DFT results

TiNbRu2 (P4/mmm), +3.6% shear strain between [100] and [001] by HSE06 hybrid DFT (remark: without LO-TO splitting) => highest-frequency Γ mode without LO–TO splitting 268 cm-1
tetragonal MgRuPd2 (P4/mmm, #123) by r2SCAN meta-GGA (remark: without LO-TO splitting) => highest-frequency Γ mode without LO–TO splitting 294 cm-1
Pd2AuIn3 (P-3m1) by r2SCAN meta-GGA (remark: without LO-TO splitting) => highest-frequency Γ mode without LO–TO splitting 143 cm-1
orthorhombic YZn2AlSi (Imm2, #44) by DFT (PBEsol) (remark: without LO-TO splitting) => highest-frequency Γ mode without LO–TO splitting 386 cm-1
rhombohedral Cd4Zn3S5Te2 (R3m, #160), -1% biaxial strain in the (0001) plane by Stillinger-Weber (force field) (remark: without LO-TO splitting) => highest-frequency Γ mode without LO–TO splitting 437 cm-1
orthorhombic BeHgMgTe3 (Imm2, #44) by revPBE0 (remark: without LO-TO splitting) => highest-frequency Γ mode without LO–TO splitting 435 cm-1
tetragonal Ba2ScAuO4 (P4/mmm, #123) by DFT-LDA (remark: without LO-TO splitting) => highest-frequency Γ mode without LO–TO splitting 713 cm-1
tetragonal AuGaTe2 (I-42d, #122), on the lattice of AgGaTe2 by PET-OMat-S (machine-learned potential) (remark: without LO-TO splitting) => highest-frequency Γ mode without LO–TO splitting 177 cm-1